Calculated properties

clean Mo(110), MoCl5 adsorbed on a full inhibitor layer of butyl(dimethylamino)dimethylsilane (bound by SiMe2(nBu)(NMe2) → SiC8H20N* + ½ H2; 2.0 per nm²), less one molecule per cell,, 1.54 nm² cell / rev-vdW-DF2//r²SCAN+rVV10 (remark: not checked against measurements) / molecular adsorption energy (negative if bound) -6.25 eV
the reaction NH2* + O* → NH* + OH* on Co(0001) / rev-vdW-DF2 / N-H distance in the transition state (breaking bond) 1.35 Å / H-O distance in the transition state (forming bond) 1.22 Å / magnitude of the transition state's imaginary frequency (rigid slab) 1485 cm-1 / net Bader charge on the adsorbate in the transition state -1.33 e / zero-point correction to the forward barrier -0.16 eV
amorphous In-Ga-Zn oxide (In:Ga:Zn = 10:1:1), O atom (bonded to 3 In at 2.10 to 2.19 Å), defect-free, quenched sample 2 / LAK on r²SCAN geometries (remark: such values missed their lab check; a learned potential made the glass) / quadrupole coupling C_Q of ¹⁷O 3.67 MHz
an intermediate of the gas-phase ligand exchange RhCp(CO)2 + AlCl3 → RhCl(CO)2 + AlCpCl2, singlet, with both the old and the new bonds / ωB97X-D3(BJ) / Rh-C distance (bond that the reaction breaks) 2.39 Å / Rh-C Mayer bond order (bond that the reaction breaks) 0.69 / Al-Cl distance (bond that the reaction breaks) 2.22 Å / Al-Cl Mayer bond order (bond that the reaction breaks) 0.73 / Rh-Cl distance (bond that the reaction forms) 2.41 Å / Rh-Cl Mayer bond order (bond that the reaction forms) 0.49
h-BN [P6_3/mmc], Nb_B center, in the growth that favours it most, with chemical potentials relative to the elements of -0.87 eV for Nb and -0.86 eV for B / r²SCAN+rVV10 with HSE06 band edges (remark: not converged with the cell's size; not checked against measurements) / formation energy with Fermi level at valence band top (charge +1) 2.91 eV / formation energy with Fermi level at valence band top (charge 0) 5.71 eV / formation energy with Fermi level at valence band top (charge -1) 10.19 eV / formation energy with Fermi level at valence band top (charge -2) 15.37 eV / formation energy with Fermi level in mid gap 5.67 eV
perovskite modification of AgNbO3, stress-free, space group P21/c, pseudocubic axes a ≤ b ≤ c, single domain at 0 K and fixed strain / LDA (remark: the same calculation in r2SCAN+rVV10 missed its lab check) / lowest principal static permittivity 39.5 / middle principal static permittivity 69.1 / highest principal static permittivity 95.4
2H-MoS2 [P63/mmc], Ga on Mo's site / r²SCAN+rVV10 (remark: the spin is unsure; a lower state may be missing) / unpaired electrons (charge -2) 1 / unpaired electrons (charge -3) 0.0 / local moment on the Ga atom (charge -2, in its PAW sphere) 0.01 μB
gas-phase dissociative electron attachment e⁻ + HfCl2(OEt) → HfCl(OEt)⁻ + Cl / B2GP-PLYP-D3(BJ)//ωB97X-D3(BJ) (remark: not checked against measurements) / thermochemical threshold energy at 0 K 4.42 eV
zinc blende Ge0.5Si0.5, Zn_Ge center, ordered model, charge -2, no free-carrier scattering, 1e20 defects/cm³ / r²SCAN + T-matrix and Boltzmann transport (remark: this method missed its lab check on dopants that give free carriers; the real, disordered material conducts heat much less well) / mean phonon-defect scattering rate (0.5 THz) 0.0054 ns⁻¹ / mean phonon-defect scattering rate (1 THz) 0.084 ns⁻¹ / mean phonon-defect scattering rate (1.5 THz) 0.45 ns⁻¹ / mean phonon-defect scattering rate (2 THz) 2.0 ns⁻¹ / mean phonon-defect scattering rate (3 THz) 36 ns⁻¹ / mean phonon-defect scattering rate (4 THz) 28 ns⁻¹
gas-phase dissociation Se(OH)(OiPr) → Se(OH) + OiPr / CCSD(T)//ωB97X-D3(BJ) (remark: not checked against measurements) / bond dissociation energy at 0 K 2.60 eV
RhAl [Pm-3m], unsupported Ø 0.95 nm nanowire with [100] axial orientation, made, 16 atoms per repeat, as Al8Rh8 / r²SCAN / mean change in bond length on relaxing from the ideal cut -1.5 % / largest distance between nuclei across the wire 8.5 Å
water-solvated anion C5H7O2⁻, singlet; ligand, in any protonation state: acetylacetonate / ωB97M-V/SMD//B3LYP-D4 with no outer waters / intrinsic atomic orbital charge on the most negative donor atom -0.73 e
non-ferroelectric orthorhombic HfO2 with Pbcn symmetry, clamped to the polar phase's (001) plane at 0% biaxial strain, in its own lowest orientation / HSE06 on r²SCAN+rVV10 geometries (remark: not checked against measurements) / energy relative to the polar Pca21 film 7.4 meV per formula unit
wurtzite Ga0.75Sc0.25N with Al on 16.7% of the cation sites, stress-free, one quasi-random Ga28Sc12Al8N48 cell / r²SCAN+rVV10 (remark: not checked against measurements) / longitudinal sound speed along c at open circuit 7.67 km/s
WC [P-6m2], suspended (11-20)-oriented film, 1.17 nm in thickness,, 8 atomic layers, 300 K, current along [0001] / PBEsol + non-self-consistent spin-orbit coupling on rescaled r²SCAN geometries (remark: not checked against measurements; functionals differ widely on its moments) / ballistic conductance per width 7.03 G₀/nm / ballistic conductance per cross-sectional area 0.469 ×10¹⁵ S/m² / ratio to the bulk's ballistic conductance per area 1.96 / ratio to the bulk's conductivity (at the same constant relaxation time) 1.36
ordered Hf0.5Zr0.5O2 [Pc], Ti_Hf center, polar orthorhombic phase, Hf and Zr in alternate (001) planes, charge +1, spin 1/2, about C1 symmetry, nucleus: Zr with 7 O at 2.03 to 2.29 Å, 2.29 Å from the atom with the most spin / r²SCAN on HSE06 geometries (remark: a lower, rearranged state exists) / net spin on the atom (in its Voronoi cell) -0.005 electrons